DFT results

[DFT-r2SCAN] ordered AgTe0.5S1.5 (#9): net spin moment = 0.00 μB/atom
[DFT-r2SCAN] ordered Sn0.5Ge0.25Si0.25(100) surface (#122): γ_surf = 0.88 J m-2
[DFT-r2SCAN] Ag2BeSiTe4 (#121): mean atomic volume = 28.2 A^3/atom
[DFT-r2SCAN] NaNbS2 (#194): r2SCAN high-frequency relative permittivity = 10.80